LAK gives SrRhIrGe2 [I-4m2] an E_f of -0.78 eV per atom.
r2SCAN predicts that ScGe3O6H3 [R3m] (external pressure of 3 GPa) has a V/N of 12.7 A^3/atom.
PET-OMat-S+D3(BJ) (machine-learned potential) gives Cu2ZnTiS4 [Pmn21] a V/N of 18.5 A^3/atom.
PBEsol gives Cs2LiRhF6 [P-3m1] (+1% uniaxial strain along [11-20]) (remark: doubtful) a conduction-band effective mass of 7.07 m_0.